First-principles data

| Compound | Symmetry | System | Theory | Remark | Result |
|---|---|---|---|---|---|
| α-Al2O3 | - | germanium-for-aluminum substitution neighboring a magnesium-for-aluminum substitution, charge -1, spin 1/2, about C3 symmetry, nucleus: Ge with 6 O at 2.02 to 2.04 Å, part of the defect and with the most spin | PBEsol on HSE06 geometries | this charge is never the stable one | C_Q(⁷³Ge) 3.88 MHz; integrated spin magnetization in the atom's Voronoi volume 0.370 electrons |
| α-quartz GeO2 | P3121 | F on O's site next to a vacancy of O, charge 0, spin 1/2, about C1 symmetry, nucleus: Ge with 3 O at 1.78 to 1.79 Å, with the most spin | HSE06 | this charge is never the stable one | C_Q(⁷³Ge) 26.6 MHz; asymmetry parameter of the electric-field-gradient (EFG) tensor 0.45; integrated spin magnetization in the atom's Voronoi volume 0.314 electrons; l = 0 projected spin population in the atom's PAW sphere 0.150 electrons; site-projected net spin of p character (PAW sphere) 0.099 electrons; integrated d spin density inside the atomic PAW sphere 0.002 electrons |
| hexagonal GaN | - | germanium-for-gallium substitution neighboring a lithium-for-gallium substitution, charge +1, spin 1, about C1 symmetry, nucleus: Ge with 4 N at 1.83 to 1.90 Å, part of the defect, 3.87 Å from the atom with the most spin | HSE06 | - | C_Q(⁷³Ge) 21.8 MHz; asymmetry parameter of the electric-field-gradient (EFG) tensor 0.39; integrated spin magnetization in the atom's Voronoi volume 0.000 electrons |
| low quartz (O2Si) | - | germanium-for-silicon substitution neighboring a hafnium-for-silicon substitution, charge -1, spin 1/2, about C1 symmetry, nucleus: Ge with 4 O at 1.79 to 1.96 Å, part of the defect and with the most spin | HSE06 | a lower, rearranged state exists | C_Q(⁷³Ge) 41.5 MHz; asymmetry parameter of the electric-field-gradient (EFG) tensor 0.46; integrated spin magnetization in the atom's Voronoi volume 0.537 electrons; l = 0 projected spin population in the atom's PAW sphere 0.218 electrons; site-projected net spin of p character (PAW sphere) 0.142 electrons; integrated d spin density inside the atomic PAW sphere 0.011 electrons |